Compound & Space group & Method & Position of the reflectivity dip [nm] & Reflectivity at the dip [%] \\
\hline
BaMgZn3 & #131 & r2SCAN meta-GGA & 740 & 58 \\
Pt2SbAs & #156 & r2SCAN meta-GGA & 690 & 57 \\
Zr2ZnGa & P21/m & r2SCAN meta-GGA & 420 & 37 \\
La2PdAu3 & #25 & r2SCAN meta-GGA & 550 & 35 \\